First-principles data

tetragonal beryllium selenide in #129, phosphorus incorporated on the selenium sublattice (P_Se), 1 in 16 | LDA (remark: doubtful: it includes the strain energy of another functional's geometry) | energy of substitution: 2.2 eV
monoclinic Ga5AlN3Sb3 (010) surface in #8, 11.1 Å film | r2SCAN+D3(BJ)+SOC (remark: doubtful: it includes the strain energy of another functional's geometry) | surface energy σ: 0.5 J/m²